DFT results

MgLa$_2$O$_4$ (Cmce), (110) surface plane, 12.5 Å slab | v2-sregTM | ionization potential (IP): 4.78 eV
Sr2ScSbO6, (010) film, about 11 Å thick | hybrid DFT (HSE06) | ionization potential (IP): 7.02 eV
NaLi4NBr2 (R-3m), (11-20) surface, 9.5 Å film | HSE12s | ionization potential (IP): 3.96 eV
BaPdCl4 (Pbcn), (010) surface, 12.4 Å film | DFT (r2SCAN) | ionization potential (IP): 5.85 eV